Calculated properties

Formula, Symmetry, Theory, Atomic volume [Å^3/atom]
TiCrP8, C2, PET-OMat-S (machine-learned potential), 15.9